Calculated properties

According to DD-PBE0 on HSE06 geometries, a carbon vacancy adjacent to vanadium replacing silicon in 4H-SiC (4H polytype, charge 0, spin 1/2, on the hexagonal site of C and the hexagonal site of Si, about Cs symmetry, nucleus: Si with 3 C at 1.86 to 1.90 Å, 2.79 Å from the atom with the most spin, mean of 2 alike) has a net spin on the atom (in its Voronoi cell) of 0.013 electrons.
At the PBEsol on HSE06 geometries level, the (N_i + Sn_Hf) complex in m-HfO2 (charge 0, spin 1/2, about C1 symmetry, nucleus: Sn with 5 O at 2.02 to 2.14 Å and 1 N at 2.09 Å, part of the defect, 2.09 Å from the atom with the most spin) shows a net spin on the atom (in its Voronoi cell) of -0.001 electrons.